Simulation summary

initially bare Cu(111), then modified (added S: 4.6 per nm²), recoil ejection of S from the surface, kick along the outward normal to the S atom, which has 3 S-Cu bonds to the surface and is outermost, 0.66 nm² cell at 0 K by r2SCAN => mean length of its S-Cu bonds to the surface before the kick 2.19 Å, QTAIM charge of the kicked S atom prior to the kick -0.55 e, average Bader charge on the bonded Cu neighbours prior to recoil 0.13 e